When an O atom (bonded to 4 In; 2.83 Å from the defect) at an O vacancy (charge 0; the missing O was bonded to 2 In and 1 Ga; nearest metals Ga at 1.6 Å, In at 2.0 Å, In at 2.6 Å, In at 2.9 Å and In at 3.7 Å) in a-InGaO (In:Ga = 3:1) is calculated with HSE06 on r2SCAN geometries (remark: such values missed their lab check; a learned potential made the glass), the quadrupole coupling C_Q of ¹⁷O is -2.21 MHz.

When an O atom (bonded to 1 In, 1 Ga and 1 Zn; 3.78 Å from the defect) at interstitial H (charge -1; as a hydroxyl; nearest metals In at 2.7 Å, In at 2.8 Å, Ga at 3.2 Å, In at 3.5 Å and Zn at 3.5 Å) in amorphous InGaZnO4 (cooled at 270 K/ps) is calculated with HSE06 on r2SCAN geometries (remark: such values missed their lab check; a learned potential made the glass; it may ionize in a larger cell; metals trap two of the electrons, and in HSE06 such forms are almost never as stable as charge +1), the quadrupole coupling C_Q of ¹⁷O is 4.67 MHz.

We ran r2SCAN with semicore states on an O atom (bonded to 1 Ga and 3 Zn at 1.82 to 2.05 Å) in amorphous Ga-Zn oxide (Ga:Zn = 1:1) (defect-free, quenched sample 1) (remark: such values missed their lab check; a learned potential made the glass) and found that its quadrupole coupling C_Q of ¹⁷O is -2.66 MHz.

When an O atom (bonded to 1 In and 3 Zn at 1.94 to 2.18 Å) in In-Ga-Zn oxide (amorphous, 2:1:1 metal atomic ratio) (no defects, quench #3) is calculated with HSE06 on r2SCAN geometries (remark: such values missed their lab check; a learned potential made the glass), the quadrupole coupling C_Q of ¹⁷O is -1.84 MHz.

We ran LAK on r2SCAN geometries on an O atom (bonded to 2 In and 1 Ga; 3.04 Å from the defect) at interstitial H (charge -1; as H on metal; nearest metals In at 2.0 Å, Ga at 2.1 Å, In at 2.2 Å, Ga at 2.6 Å and Ga at 3.0 Å) in In-Ga-Zn oxide (amorphous, 2:2:1 metal atomic ratio) (remark: such values missed their lab check; a learned potential made the glass; usually not the lowest form at this charge) and found that its quadrupole coupling C_Q of ¹⁷O is 5.06 MHz.

When an O atom (bonded to 2 In, 1 Ga and 1 Zn; 2.91 Å from the defect) at interstitial H (charge +1; as a hydroxyl; nearest metals Ga at 2.4 Å, In at 2.6 Å, In at 2.6 Å, In at 2.9 Å and Ga at 3.2 Å) in In-Ga-Zn oxide (amorphous, 4:1:1 metal atomic ratio) is calculated with r²SCAN (remark: such values missed their lab check; a learned potential made the glass; the sign means little, as η is near 1), the quadrupole coupling C_Q of ¹⁷O is -4.30 MHz and the field-gradient asymmetry η is 0.94.

We ran LAK on r2SCAN geometries on an O atom (bonded to 3 In and 1 Ga; to 2 In and 1 Ga without the defect; 3.31 Å from the defect) at an O vacancy holding two H (charge 0; as two H on metals; the missing O was bonded to 2 In, 1 Ga and 1 Zn; nearest metals Zn at 1.9 Å, In at 2.2 Å, Ga at 2.3 Å, In at 2.6 Å and Zn at 3.1 Å) in In-Ga-Zn oxide (amorphous, 2:1:2 metal atomic ratio) (remark: such values missed their lab check; a learned potential made the glass; includes a lasting rearrangement of the glass) and found that its quadrupole coupling C_Q of ¹⁷O is 4.31 MHz.

We ran r²SCAN on an O atom (bonded to 2 Ga and 1 Zn; to 3 Ga and 1 Zn without the defect; 2.66 Å from the defect) at an O vacancy holding two H (charge 0; as two H on metals; the missing O was bonded to 1 In, 2 Ga and 1 Zn; nearest metals Ga at 1.8 Å, Ga at 2.1 Å, In at 2.1 Å, Zn at 2.6 Å and Zn at 3.6 Å) in amorphous In-Ga-Zn oxide (In:Ga:Zn = 1:2:1) (remark: such values missed their lab check; a learned potential made the glass) and found that its quadrupole coupling C_Q of ¹⁷O is -4.67 MHz and its field-gradient asymmetry η is 0.78.

When an O atom (neighbours Ga at 1.86 Å (which has 5 O), Ga at 1.87 Å (4 O), Ga at 1.90 Å (5 O); 3.82 Å from the defect) at an O vacancy (charge 0; the missing O was bonded to 3 Ga; nearest metals Ga at 1.5 Å, Ga at 1.8 Å, Ga at 2.1 Å, Ga at 3.2 Å and Ga at 3.5 Å) in a-InGaO (In:Ga = 1:5) is calculated with r²SCAN (remark: such values missed their lab check; a learned potential made the glass), the quadrupole coupling C_Q of ¹⁷O is 5.09 MHz and the field-gradient asymmetry η is 0.53.

We ran r²SCAN on an O atom (bonded to 2 Ga and 1 Zn at 1.85 to 1.90 Å) in In-Ga-Zn oxide (amorphous, 1:1:2 metal atomic ratio) (no defects, quench #1) (remark: such values missed their lab check; a learned potential made the glass) and found that its quadrupole coupling C_Q of ¹⁷O is 5.16 MHz and its field-gradient asymmetry η is 0.22.

We ran LAK on r2SCAN geometries on an O atom (bonded to 2 In and 2 Zn at 1.90 to 2.19 Å) in amorphous In-Ga-Zn oxide (In:Ga:Zn = 5:1:3) (defect-free, quenched sample 1) (remark: such values missed their lab check; a learned potential made the glass) and found that its quadrupole coupling C_Q of ¹⁷O is 1.32 MHz.

We ran LAK on r2SCAN geometries on an O atom (bonded to 3 In at 2.07 to 2.14 Å) in a-InZnO (In:Zn = 5:1) (no defects, quench #2) (remark: such values missed their lab check; a learned potential made the glass) and found that its quadrupole coupling C_Q of ¹⁷O is 3.80 MHz.

When an O atom (bonded to 2 In and 1 Ga; to 3 In and 1 Ga without the defect; 3.12 Å from the defect) at an O vacancy (charge 0; the missing O was bonded to 2 In, 1 Ga and 1 Zn; nearest metals In at 1.5 Å, In at 1.7 Å, Ga at 2.3 Å, Zn at 2.9 Å and Ga at 3.4 Å) in In-Ga-Zn oxide (amorphous, 3:1:2 metal atomic ratio) is calculated with LAK on r2SCAN geometries (remark: such values missed their lab check; a learned potential made the glass; includes a lasting rearrangement of the glass), the quadrupole coupling C_Q of ¹⁷O is -3.64 MHz.

When an O atom (bonded to 3 Ga; 3.41 Å from the defect) at interstitial H (charge -1; as a hydroxyl; nearest metals Ga at 2.4 Å, Ga at 2.5 Å, Ga at 2.5 Å, Ga at 2.6 Å and Ga at 2.9 Å) in glassy Ga2O3 is calculated with LAK on r2SCAN geometries (remark: such values missed their lab check; a learned potential made the glass; metals trap two of the electrons, and in HSE06 such forms are almost never as stable as charge +1), the quadrupole coupling C_Q of ¹⁷O is 5.82 MHz.

We ran HSE06 on r2SCAN geometries on an O atom (bonded to 2 Ga and 1 Zn; 2.59 Å from the defect) at interstitial H (charge -1; as H on metal; nearest metals Ga at 1.6 Å, Ga at 1.9 Å, Ga at 2.6 Å, Zn at 2.7 Å and Zn at 3.2 Å) in a-GaZnO (Ga:Zn = 2:1) (remark: such values missed their lab check; a learned potential made the glass; usually not the lowest form at this charge) and found that its quadrupole coupling C_Q of ¹⁷O is 5.54 MHz.

When an O atom (bonded to 2 In and 2 Zn; 3.23 Å from the defect) at an O vacancy holding one H (charge +1; as H on metal; the missing O was bonded to 3 In and 1 Zn; nearest metals In at 2.0 Å, In at 2.3 Å, In at 2.5 Å, Zn at 2.6 Å and Zn at 2.6 Å) in amorphous In-Zn oxide (In:Zn = 1:1) is calculated with r²SCAN (remark: such values missed their lab check; a learned potential made the glass), the quadrupole coupling C_Q of ¹⁷O is -2.14 MHz and the field-gradient asymmetry η is 0.88.

When an O atom (bonded to 1 In, 1 Ga and 1 Zn; 2.98 Å from the defect) at interstitial H (charge -1; as a hydroxyl; nearest metals Ga at 2.4 Å, Zn at 2.7 Å, Ga at 2.9 Å, In at 3.1 Å and In at 3.2 Å) in In-Ga-Zn oxide (amorphous, 1:3:2 metal atomic ratio) is calculated with HSE06 on r2SCAN geometries (remark: such values missed their lab check; a learned potential made the glass; metals trap two of the electrons, and in HSE06 such forms are almost never as stable as charge +1; includes a lasting rearrangement of the glass), the quadrupole coupling C_Q of ¹⁷O is 5.52 MHz.

We ran LAK on r2SCAN geometries on an O atom (bonded to 1 In and 3 Zn; 3.72 Å from the defect) at interstitial H (charge -1; as a hydroxyl; nearest metals Ga at 2.3 Å, Zn at 2.5 Å, Zn at 2.5 Å, Zn at 2.5 Å and Ga at 2.6 Å) in amorphous In-Ga-Zn oxide (In:Ga:Zn = 4:2:3) (remark: such values missed their lab check; a learned potential made the glass; it may ionize in a larger cell; metals trap two of the electrons, and in HSE06 such forms are almost never as stable as charge +1) and found that its quadrupole coupling C_Q of ¹⁷O is -2.51 MHz.

When an O atom (bonded to 1 In and 3 Zn; 2.91 Å from the defect) at interstitial H (charge -1; as H on metal; nearest metals Zn at 1.7 Å, Zn at 1.7 Å, Zn at 2.6 Å, Zn at 2.6 Å and Zn at 2.7 Å) in a-InZnO (In:Zn = 1:3) is calculated with LAK on r2SCAN geometries (remark: such values missed their lab check; a learned potential made the glass; usually not the lowest form at this charge), the quadrupole coupling C_Q of ¹⁷O is -2.74 MHz.

We ran r²SCAN on an O atom (bonded to 4 In; 3.06 Å from the defect) at an O vacancy holding two H (charge +2; as one H on metal and a hydroxyl; the missing O was bonded to 3 In; nearest metals In at 2.0 Å, In at 2.3 Å, In at 2.6 Å, In at 2.9 Å and In at 3.3 Å) in In-Ga-Zn oxide (amorphous, 5:1:6 metal atomic ratio) (remark: such values missed their lab check; a learned potential made the glass) and found that its quadrupole coupling C_Q of ¹⁷O is -1.57 MHz and its field-gradient asymmetry η is 0.51.

When an O atom (bonded to 1 In, 1 Ga and 2 Zn; 3.24 Å from the defect) at interstitial H (charge +1; as a hydroxyl; nearest metals Zn at 2.3 Å, Ga at 2.4 Å, Ga at 2.7 Å, Zn at 2.8 Å and Zn at 3.2 Å) in amorphous In-Ga-Zn oxide (In:Ga:Zn = 1:1:4) is calculated with r²SCAN (remark: such values missed their lab check; a learned potential made the glass; includes a lasting rearrangement of the glass), the quadrupole coupling C_Q of ¹⁷O is 2.21 MHz and the field-gradient asymmetry η is 0.14.

We ran r²SCAN on an O atom (bonded to 2 In, 1 Ga and 1 Zn; to 1 In, 1 Ga and 1 Zn without the defect; 3.17 Å from the defect) at interstitial H (charge -1; as a hydroxyl; nearest metals In at 2.7 Å, In at 2.8 Å, In at 2.9 Å, Ga at 2.9 Å and Zn at 3.1 Å) in In-Ga-Zn oxide (amorphous, 3:1:1 metal atomic ratio) (remark: such values missed their lab check; a learned potential made the glass; it may ionize in a larger cell; metals trap two of the electrons, and in HSE06 such forms are almost never as stable as charge +1; includes a lasting rearrangement of the glass; the sign means little, as η is near 1) and found that its quadrupole coupling C_Q of ¹⁷O is 3.75 MHz and its field-gradient asymmetry η is 0.99.